Simulation summary

| formula | symmetry | method | remark | result |
|---|---|---|---|---|
| Ca5Al2As2S5 | P3m1 | HSE06 hybrid DFT | - | computed energy band gap 1.97 eV |
| beryllium ferrite | Pnma | r2SCAN+U | - | modulus of rigidity (G) 105.6 GPa; Young's modulus E 270 GPa |
| LaAuAs | P6_3/mmc | r2SCAN meta-GGA | - | mass density 9.43 g/cm^3; energy above the convex hull of competing phases 75 meV atom⁻¹; cohesion energy 4.56 eV/atom; DOS at EF 0.09 per eV per atom |
| rubidium aluminium tungstate | P-1 | r2SCAN meta-GGA | - | r2SCAN-calculated ε_inf 3.16 |
| Ni4TeO8 | P-1 | r2SCAN+U | - | V/N 11.2 A^3/atom |
| PtSnS | Pca2_1 | r2SCAN meta-GGA | - | modulus of rigidity (G) 68 GPa; Young's modulus E 172 GPa |
| ZnCN2 | R-3m | r2SCAN meta-GGA | - | mass density 4.13 g/cm^3; energy above the convex hull of competing phases 52 meV atom⁻¹; cohesion energy 4.75 eV/atom |
| Heusler Rh2MnGe | - | r2SCAN meta-GGA | - | mass density 10.07 g/cm^3; cohesion energy 5.08 eV/atom; DOS at EF 0.28 per eV per atom |
| Sr2Be2RuO7 | P-42_1m | r2SCAN meta-GGA | - | formation enthalpy -2.29 eV/atom |
| CoAlSb2Se6 | P2_1/m | r2SCAN+rVV10 | without LO-TO splitting | highest Γ-point phonon frequency 336 cm⁻¹ |
| ScAsO4·2H2O | P21/c | r2SCAN+rVV10 | - | mass density 2.82 g/cm^3; energy above the convex hull of competing phases 1 meV atom⁻¹; cohesion energy 4.61 eV/atom |
| PbAl2O(BO3)2 | R32 | HSE06 hybrid DFT | - | formation enthalpy -2.56 eV/atom |